Computed values

HSE06 run on K2Al2Se3S (P1) (remark: doubtful: it includes the strain energy of another functional's geometry) finished: mixing energy relative to KAlS₂ and KAlSe₂ in the C2 structure = 4.203 meV per atom
WC run on KAlSeS (No. 5) (remark: doubtful: the cell and its end members may not have kept one structure) finished: mixing energy relative to KAlS₂ and KAlSe₂ in the C2 structure = 4.409 meV per atom